[PBEsol ΔSCF on HSE06 geometries] amorphous Al₂O₃ with an amorphous ZrO₂ overlayer, Zr atom (bonded to 5 O at 2.09 to 2.22 Å and 1 Al at 3.03 Å; 2.0 Å from the defect's centre; 0.9 Å into the amorphous ZrO2 from the interface) at an O vacancy (charge -1; spin moment 1 μB; 0.1 Å into the amorphous Al2O3 from the interface) in a stack (remark: atoms' shifts narrowly missed their lab check; one small model of the interface): Zr 3d core-level shift in the initial-state approximation, with respect to the same atom in the absence of the defect = -0.72 eV, ΔE_B^final(Zr 3d), screening term only, vs. the same atom without the defect = -0.74 eV